Simulation summary

Mn on Ge's site in amorphous GeO2 was studied in HSE06 (remark: this method missed its lab check; a learned potential made the glass), where its 1σ site-to-site variation in the vertical trap level above EV, charge state change +1 to 0 equals 0.70 eV, its 1σ site-to-site variation in the vertical trap level above EV, charge state change 0 to +1 equals 0.17 eV, its 1σ site-to-site variation in the vertical trap level above EV, charge state change 0 to -1 equals 0.24 eV, its 1σ site-to-site variation in the vertical trap level above EV, charge state change -1 to 0 equals 0.27 eV and its 1σ site-to-site variation in the vertical trap level above EV, charge state change -2 to -1 equals 0.42 eV. Within r²SCAN with HSE06's shift, amorphous Si43N27H21C9 at 2.401 g/cm³ (remark: a learned potential made the glass; this method failed a lab check: refractive index) is found to have a refractive index n at λ = 633 nm of 2.512. amorphous zinc indium tin oxide (Zn0.43In0.33Sn0.24O1.405) was studied in r²SCAN+rVV10 (remark: a learned potential made the glass; this method failed its lab check; its conductivities tend to be low), where its AF thermal conductivity at 100 K equals 0.453 W/mK, its AF thermal conductivity at 150 K equals 0.587 W/mK, its AF thermal conductivity at 200 K equals 0.677 W/mK, its AF thermal conductivity at 250 K equals 0.739 W/mK, its AF thermal conductivity at 400 K equals 0.832 W/mK and its AF thermal conductivity at 500 K equals 0.859 W/mK. Within r²SCAN+rVV10, amorphous Hf0.53Lu0.47Ox (remark: a learned potential made the glass) is found to have a mean Born charge of Hf of 4.81 e, a mean Born charge of Lu of 3.71 e and a mean Born charge of O of -2.43 e. Within r²SCAN+rVV10, amorphous Si-Al-Zr-O-N (cation ratio Si:Al:Zr = 56:35:9, N/(N+O) = 0.34) (remark: a learned potential made the glass; this method failed its lab check; its conductivities tend to be low) is found to have an AF thermal conductivity at 100 K of 0.447 W/mK, an AF thermal conductivity at 150 K of 0.681 W/mK, an AF thermal conductivity at 200 K of 0.856 W/mK, an AF thermal conductivity at 250 K of 0.985 W/mK, an AF thermal conductivity at 400 K of 1.21 W/mK and an AF thermal conductivity at 500 K of 1.29 W/mK. amorphous Hf55Si34Al11 oxynitride with 50% N was studied in r²SCAN+rVV10 (remark: a learned potential made the glass), where its amorphous limit of thermal conductivity (Cahill–Pohl) at 300 K equals 1.1 W/mK, its Cahill-Pohl lower limit to the thermal conductivity at high T equals 1.2 W/mK, its P-wave velocity VP equals 5.59 km s⁻¹ and its transverse speed of sound equals 2.99 km s⁻¹. amorphous Al80Si20 oxide was studied in r²SCAN+rVV10 (remark: a learned potential made the glass), where its specific mass equals 3.02 g cm⁻³. Within r²SCAN+rVV10, amorphous Nb0.71La0.29Ox (remark: a learned potential made the glass) is found to have a specific mass of 5.19 g cm⁻³.